According to r2SCAN+SOC, the (101) ordered Ti<sub>2</sub>Ge<sub>0.5</sub>Si<sub>0.5</sub> surface in P4/mcc (film thickness 9.6 Å) has a density of states within about 0.2 eV of the Fermi level of 0.731 states/eV per atom. According to DFT-LDA, Sn substituting for Cu (site 1 of 2) in kesterite-type ZnCu<sub>2</sub>GeTe<sub>4</sub> (1 in every 10 substituted) (remark: doubtful: it includes the strain energy of another functional's geometry) has a substitution energy of 1.59 eV.